| Crystal | Space group | Case | Method | Remark | Result |
|---|---|---|---|---|---|
| Si DB backed by three N atoms near the interface of Si3N4 with the polar faces of Al0.25Ga0.75N | - | 1.0 Å into the amorphous Si3N4 from interface 2, the N face, (000-1), of Al0.25Ga0.75N against Si3N4, total charge 0, reaction: Si• + HF → Si-F + H | HSE06 | one path at one site in one model; the released atom ends up bonded, not free; the start is hardly a minimum; not checked against measurements | Ea,fwd 0.01 eV |
| pristine Cu(111) compared with an amorphous Si3N4 surface carrying 4.3 NH2 and 4.3 NH groups per nm² | - | initial uptake of tetrakis(tert-butoxo)hafnium after the inhibitor acetic acid (100 Pa; a full layer wherever it stays), partial pressure of the precursor: 10 Pa | transition-state theory on rev-vdW-DF2//r2SCAN+rVV10 (no better than guessing on published processes) | this method missed its lab check on sticking probabilities; first steps on ideal surfaces, not a film's selectivity; one patch of a glass that a learned potential made; the limits are for a further step that takes 1 s or no time; the slab has a lower form; this approach missed its lab check on selectivity; uptake on Cu(111) may be too low; uptake on Si3N4 is rough | lower limit of log_10[R_uptake(Cu(111))/R_uptake(Si3N4)] at 350 °C 17.2; upper bound on log10 of the uptake-rate ratio, Cu(111) to Si3N4, at 350 °C 21.5 |
| c-elemental silicon | - | iron interstitial, charge state 0, 2 unpaired spins, defect concentration 1e20 cm⁻³ | HSE06 (partly with r2SCAN force constants) + T-matrix and Boltzmann transport | the same calculation in r2SCAN missed its lab check; leaves out scattering by the defect's spin or reorientation; from a small supercell, whose images affect the defect strongly | lattice thermal conductivity at room temperature with defect scattering from force-constant changes only (defect mass neglected) 147 W/mK |
| Al (aluminium) | #225 | freestanding (111) thin film (t = 0.69 nm), 3 atomic layers thick, top surface covered by an ordered nitrogen overlayer at 7.3 atoms nm⁻², T = 300 K, current ∥ [1-21] | r²SCAN | not checked against measurements | ballistic-limit G/W 7.48 G₀/nm; specific ballistic conductance Gb/A 0.839 ×10¹⁵ S/m²; bulk-normalized ballistic conductance per area 0.589; conductivity ratio σ/σ_bulk assuming equal, constant relaxation times 0.353; ballistic conductance normalized to the clean-film value in the same crystallographic direction 0.684 |
| CHCHC* + O* -> CCHC* + OH* on Rh (211) | - | - | harmonic transition-state theory on r2SCAN+rVV10//rev-vdW-DF2 | the same calculation in rev-vdW-DF2 missed its lab check on barriers; a much lower path may exist; the slab's lower magnetic state isn't used | base-10 logarithm of the per-site forward rate constant in s⁻¹ at 200 °C and unit coverages -2.7; base-10 logarithm of the per-site forward rate constant in s⁻¹ at 300 °C and unit coverages 0.1; base-10 logarithm of the per-site forward rate constant in s⁻¹ at 400 °C and unit coverages 2.0; lg(k_rev/s⁻¹) at 300 °C, site-normalised, unit coverages 1.0 |
| InGaZnO4 | P2/m | Zn on Ga's site, Ga and Zn ordered in rows, charge +1, spin 1, about Cs symmetry, nucleus: In with 6 O at 2.15 to 2.23 Å, 4.66 Å from the atom with the most spin | r2SCAN on HSE06 geometries | a mean over unlike nuclei or directions | quadrupolar coupling constant CQ of ¹¹⁵In 173 MHz; spin-up minus spin-down electron count in the atom's Voronoi cell -0.001 electrons |
| gas-phase EI fragmentation pathway C5F12 + e⁻ → CF3CFCF2CF2CF3 + F⁺ + 2e⁻ | - | parent molecule: perfluoropentane | B2GP-PLYP-D3(BJ)//ωB97X-D3(BJ) | this method's mean absolute error is over its lab check's limit | thermodynamic threshold (T = 0 K) 22.17 eV |
| amorphous Si28B6P4O75 (BPSG, 3 B : 2 P : 14 Si) | - | one He atom, most favorable site in one cell, center to nearest glass atom 2.98 Å before insertion, shortest contact after insertion 2.98 Å for He–O | PBE0-D3(BJ) on r2SCAN+rVV10 geometries | not checked against measurements; the glass is a bond-switching model | incorporation energy relative to the isolated gas species (negative if bound) -0.05 eV |
| B1 zirconium mononitride | - | fluorine substitutional on nitrogen | GGA-PBEsol | not checked against measurements | change in defect formation energy at -1.5% volumetric strain under hydrostatic deformation 90 meV; change in defect formation energy at +1.5% volumetric strain under hydrostatic deformation -95 meV; formation energy shift under -2% in-plane biaxial strain on (001) 170 meV; formation energy shift under +2% in-plane biaxial strain on (001) -219 meV; change in defect formation energy at -1% strain under uniaxial stress along [100] 39 meV; change in defect formation energy at +1% strain under uniaxial stress along [100] -45 meV |
| first intermediate in the aqueous cleavage of the B-O bond of B(OH)2-OSi(OH)3 (a cluster model of borosilicate glass) by water (helped by H3PO4) | - | 3 further explicit waters, etchant at 1 mol/L, associative path; at this point: adduct | B3LYP-D4/C-PCM | - | boron–oxygen separation along the bond to the leaving group 1.466 Å |
| Sc at the (10-12)[1-210] symmetric tilt grain boundary in hcp Ru | - | substituting for Ru, 1.46 solute atoms per nm² | LAK + Landauer transport | the same calculation in r2SCAN missed its lab check on pure metals' clean boundaries; may not be converged | increase in resistance-area product over the clean boundary 0.023 fΩ m²; Sharvin-corrected specific resistance 0.573 fΩ m²; mean electron reflection probability 50.1 %; Landauer conductance per unit area 0.8738 ×10¹⁵ S/m² |
| β-gallia | #12 | chromium substitutional on gallium, charge +1, spin 1, on the Ga site with 6 O at a mean 2.00 Å, about Cs symmetry, nucleus: Ga with 4 O at 1.83 to 1.89 Å, 3.44 Å from the atom with the most spin, mean of 2 alike | DD-PBE0 on HSE06 geometries | the isotropic part lacks core polarization | ⁶⁹Ga isotropic hyperfine coupling 4.43 MHz; ⁶⁹Ga anisotropic hyperfine parameter b (A∥ = a + 2b) 0.62 MHz |